Calculations on a S$_\text{O}$ center in monoclinic Ga$_{2}$O$_{3}$ (charge +3, spin 1/2, on the O site with 3 Ga at a mean 1.91 Å, about C1 symmetry, nucleus: S with 1 O at 1.58 Å and 2 Ga at 2.36 to 2.51 Å, part of the defect and with the most spin) with hybrid DFT (HSE06) (remark: this charge is never the stable one; the isotropic part lacks core polarization) yield a smallest-magnitude principal value of the ³³S hyperfine tensor of -36.0 MHz, a ³³S HFC tensor principal component (intermediate in magnitude) of -39.5 MHz and a sulfur-33 hyperfine interaction principal value of greatest magnitude of 164 MHz. With hybrid DFT (HSE06), we obtain for the (C$_\text{Ge}$–S$_\text{Ge}$) defect complex in Ge (at the measured lattice, charge +1, spin 1/2, about C3v symmetry, nucleus: S with 3 Ge at 2.40 Å, part of the defect, 3.29 Å from the atom with the most spin) (remark: the isotropic part lacks core polarization) a smallest-magnitude principal value of the ³³S hyperfine tensor of 23.2 MHz, a ³³S HFC tensor principal component (intermediate in magnitude) of 23.2 MHz and a sulfur-33 hyperfine interaction principal value of greatest magnitude of 27.4 MHz.